## (101) face of α-cristobalite (SiO2) bearing 4.9 single silanols (≡Si–OH) per square nanometre, reaction O-GaMe2* + AcOH → O-GaMe(OAc)* + CH4 (co-reactant's ligand exchange; following O-H* + GaMe3 → O-GaMe2* + CH4; the grafted Ga is bonded to one O and one OH of the surface), 1.63 nm² cell
HSE06-D3(BJ)//r²SCAN+rVV10 with a ωB97M-V cluster correction results
remark: r2SCAN+rVV10 missed its lab check on barriers
Ea (from the adsorbed state): 0.89 eV
relative energy of the TS (separated reactants = 0): -0.08 eV
reverse energy barrier from the product state before desorption: 1.07 eV

## Si(110), with one H on each top Si atom, etch step (*Si)(*SiH)SiI2 → the surface without it + SiI2(g) (SiI2 leaving; once the site has reacted with 1 HI), 1.25 nm² cell
RPBE//r²SCAN+rVV10 results
remark: r2SCAN+rVV10 missed its lab check on barriers
E_act: 0.72 eV
backward activation energy Ea,b (adsorbed products as reference): 1.01 eV

## H-terminated Si0.5Ge0.5(100)-(2×1) with one H per dimer atom, etch step (*Ge)(*Si)(*SiH)Ge(OH) + H2O(g) → (*Si)(*SiH)Ge(OH)2 + *GeH (H2O breaking the Ge-Ge back bond), at the Ge that starts bonded to O at 1.81, Si at 2.40, Si at 2.47 and Ge at 2.45 Å, whose 2.45 Å bond breaks, 1.22 nm² cell
r²SCAN+rVV10 results
remark: this method missed its lab check on barriers; one random arrangement of the alloy
energy barrier from the adsorbed reactants to the transition state: 1.76 eV
relative TS energy (separated reactants = 0): 1.26 eV
energy barrier for the reverse reaction: 0.75 eV

## Ge(100) (2×1) surface with two H per dimer, one on each dimer atom, reaction Ge-H* + Ta(NMe2)5 → Ge-NMe2* + TaH(NMe2)4 (ligand's swap with surface hydrogen), 1.28 nm² cell
HSE06-D3(BJ)//r²SCAN+rVV10 results
remark: not checked against measurements; the saddle covers only part of the step
energy barrier from a local minimum to a saddle point, largest along the path: 1.25 eV
saddle-point energy relative to the separated reactants: 0.24 eV
barrier of the reverse reaction, largest rise from a local minimum to a saddle point: 0.75 eV
overall energy barrier including desorption (largest rise from any state to a later one): 1.38 eV

## hydroxylated α-Al2O3(0001), with 15.3 bridging OH per nm², reaction O-H* + BEt3 → O-BEt2* + C2H6 (first ligand exchange), 1.37 nm² cell
RPBE//r²SCAN+rVV10 results
remark: r2SCAN+rVV10 missed its lab check on barriers; a higher saddle may lie on the way; other bonds change too
Ea (from the adsorbed state): 2.18 eV
relative energy of the TS (separated reactants = 0): 2.60 eV
reverse energy barrier from the product state before desorption: 2.82 eV
overall energy barrier including desorption (largest rise from any state to a subsequent one): 2.60 eV

## NH2/NH-terminated β-Si3N4(0001) (6.0 and 6.0 nm⁻², respectively), reaction N-H* + Al2Me6 → N-Al2Me5* + CH4 (first ligand exchange), 1.50 nm² cell
r²SCAN+rVV10 results
remark: this method missed its lab check on barriers; a lower path may exist
Ea (from the adsorbed state): 1.38 eV
relative energy of the TS (separated reactants = 0): 0.26 eV
reverse energy barrier from the product state before desorption: 1.13 eV

## non-crystalline Si2N2O with functional groups at areal densities of 1.7 nm⁻² (NH2), 3.4 nm⁻² (OH) and 3.4 nm⁻² (NH), etch step (*N)(*O)2SiF + HF(g) → (*O)2SiF2 + *NH (HF breaking the Si-N back bond), at the Si that starts bonded to F at 1.59, O at 1.62, O at 1.62 and N at 1.70 Å, whose 1.70 Å bond breaks, 1.18 nm² cell
RPBE//r²SCAN+rVV10 results
remark: r2SCAN+rVV10 missed its lab check on barriers; its edge-sharing tetrahedra may be unusually reactive; one patch of a glass that a learned potential made; one site of one small amorphous model; the surface is metastable, as it has a lower form
energy barrier from the adsorbed reactants to the transition state: 1.57 eV
relative TS energy (separated reactants = 0): 1.09 eV
Ea,rev (from an intermediate): 1.41 eV

## hydroxylated wz-ZnO(10-10) surface bearing 3.0 terminal and 3.0 bridging OH plus 3.0 H2O per nm², reaction O-H* + Zr(NMe2)4 → O-Zr(NMe2)3* + HNMe2 (first ligand exchange), 1.34 nm² cell
r²SCAN+rVV10 results
remark: this method missed its lab check on barriers; a barrierless path may exist; a higher saddle may lie on the way; a lower path may exist; the saddle covers only a later part of the step
activation energy from the start of the reaction path: 0.19 eV
saddle-point energy relative to the separated reactants: -1.49 eV
overall energy barrier including desorption (largest rise from any state to a later one): 0.24 eV

## clean rutile-type SnO2(110), etch step PF3(g) → F (on 1 Sn) + PF2 (on 1 O and 1 Sn) (PF3 breaking its P-F bond), 1.29 nm² cell
r²SCAN+rVV10 results
remark: not checked against measurements; sensitive to the slab's thickness
energy barrier from the adsorbed reactants to the transition state: 0.33 eV
relative TS energy (separated reactants = 0): -0.45 eV
energy barrier for the reverse reaction: 1.61 eV
ΔE‡_overall (maximum of Ej − Ei with state j after state i): 0.33 eV